## non-crystalline InGaZnO₄, In atom (bonded to 5 O; 3.31 Å from the defect) at an O vacancy (charge 0; the missing O was bonded to 1 In, 1 Ga and 2 Zn; nearest metals Ga at 1.7 Å, Zn at 1.8 Å, Zn at 2.3 Å, In at 2.4 Å and Zn at 3.2 Å)
DFT (r2SCAN) results
remark: not checked against measurements; a learned potential made the glass; with the core hole its sign may differ
In 1s binding energy shift without final-state effects, relative to the In average in the defect-free film: -0.14 eV
initial-state indium 1s core-electron binding energy minus that of the same atom without the defect: -0.10 eV

## Hf(MeCp)2Me(OMe) adsorbed on α-cristobalite SiO2(101) with 4.9 single silanols per nm², coverage 0.61 per nm², intact
HSE06-D3//r2SCAN+rVV10 results
remark: the same calculation in r2SCAN+rVV10 missed its lab check
binding energy to the surface (negative if bound): -1.23 eV